Computed values

binary-encounter-Bethe (BEB) theory on G0W0 levels//ωB97X-D3(BJ) gives gaseous SnF2Cl (name: chlorodifluorotin) (remark: this method missed its lab check) a σ_max (total electron-impact ionization) of 8.84 Å².
r²SCAN+rVV10 gives single Cd atom on freestanding monolayer 1H-WSe2 with an O_Se substitutional defect in the upper face (adsorption site on approach from below) a q_Bader(Cd) of 0.06 e, a Hirshfeld magnetic moment of Cd of 0.00 μ_B, a M_tot of 0.0 μ_B and a distance of closest approach between Cd and Se atoms of 3.53 Å.
RPBE//rev-vdW-DF2 predicts that the NH2NH adsorbate on Ir(111) precovered with ethylcyclopentadienyl at an areal density of 1.9 nm⁻² (periodic surface cell of 1.61 square nanometres) (remark: the same calculation in rev-vdW-DF2 missed its lab check on clean surfaces) has a formation energy ΔEf with respect to gaseous NH3 and H2 of 1.86 eV.
harmonic transition-state theory on r²SCAN+rVV10//rev-vdW-DF2 gives cleavage of Si3H8* into SiH3SiH2SiH2* and H* on CoSi(100) with Co/Si termination and 1.9 preadsorbed EtCp per nm² (periodic surface cell of 1.56 square nanometres) (remark: the same calculation in rev-vdW-DF2 missed its lab check on clean surfaces' barriers; it may split as it lands; the barrier may be too low, as DFT didn't follow the whole path; the slab's lower magnetic state isn't used) a log₁₀ of the forward rate constant kf (s⁻¹) at 200 °C of 8.3, a log₁₀ of the forward rate constant kf (s⁻¹) at 300 °C of 9.2 and a log₁₀ of the forward rate constant kf (s⁻¹) at 400 °C of 9.9.
r²SCAN molecular dynamics predicts that one impact of a neutral 25 eV Kr atom on initially clean buckled-dimer Si(100)-p(2×2) with 10.2 Cl atoms added per nm² (0° incidence, line of flight 1.55 Å from Cl located 0.7 Å under the top and 1.81 Å from Cl located 1.9 Å under the top, surface temperature 0 K) (remark: one trajectory, not a mean) has a max. Kr depth relative to the highest host atom (positive below, negative above) of 3.56 Å, a closest-approach distance r_min of the projectile to any chlorine atom of 2.12 Å, a closest-approach distance r_min of the projectile to any silicon atom of 2.45 Å, a max. recoil KE of any Si slab atom of 1.61 eV and a max. recoil KE of any Cl slab atom of 4.84 eV.
LAK with a full core hole on r²SCAN geometries predicts that an O atom (neighbours In at 2.07 Å (which has 6 O), In at 2.08 Å (6 O), In at 2.09 Å (6 O)) in a-In–Ga–Zn–O with cation ratio In:Ga:Zn = 10:1:1 (defect-free, melt-quenched sample 6, broadened by 1 eV, energy scale aligned to the experimental peak of ZnO) (remark: not checked against measurements; a learned potential made the glass) has an O K-edge absorption cross section at the 1st of 2 peaks of 1.09 Mb and an oxygen K-edge photoabsorption cross section at peak 2 of 2 of 0.87 Mb.
HSE06 predicts that a pair made of a F atom occupying an O lattice site and a N atom occupying an O lattice site (FO–NO) in m-ZrO2 (charge -1, spin 1/2, on the O site with 4 Zr at a mean 2.21 Å and the O site with 3 Zr at a mean 2.09 Å, about C1 symmetry, nucleus: Zr with 7 O at 2.05 to 2.30 Å, 3.3 Å from the atom with the most spin) has a N↑ − N↓ in the atom's Voronoi cell of 0.064 electrons, a PAW-sphere s spin population of the atom of 0.005 electrons and a Nd↑ − Nd↓ in the atom's PAW sphere of 0.044 electrons.
PBEsol on HSE06 geometries predicts that a Ga dangling bond (backed by three N) with added F (charge 0; at the interface at the Ga face (0001) of GaN; nearest its centre are F at 0.9 Å, Ga at 0.9 Å and N at 2.3 Å) in a stack of SiO2/GaN (polar faces) (remark: atoms' shifts narrowly missed their lab check; one small model of the interface) has an initial-state O 1s core-level shift (CLS) in binding energy due to the defect for a single atom at 3.1 Å from its centre (higher in value of 2 inequivalent sites there) of -0.07 eV, an initial-state ΔBE(Ga 2p) due to the defect (avg. of 2 atoms, 3.2 Å from defect center) of 0.03 eV, a defect-induced initial-state Ga 2p CLS of a single atom at 3.3 Å from the centre of the defect of 0.01 eV, a defect-induced initial-state O 1s CLS of a single atom at 3.4 Å from the centre of the defect of -0.17 eV, a defect-induced initial-state Si 2p CLS of a single atom at 3.5 Å from the centre of the defect of -0.12 eV and a defect-induced initial-state Ga 2p CLS of a single atom at 3.8 Å from the centre of the defect of 0.07 eV.